First-principles data

At the PBEsol level, hexagonal Ca3 Ga3 Ge1 Pd2(10$\bar{1}$0) in #189 (6.3 Å thick layer) shows a work function of 2.84 eV.
According to PBEsol, Te substituting for Sb in Al5AsSb4 in I-4 (1 in 16) has a calculated widest gap near the Fermi level of 1.121 eV and a calculated gap between filled and empty levels of 0.000 eV.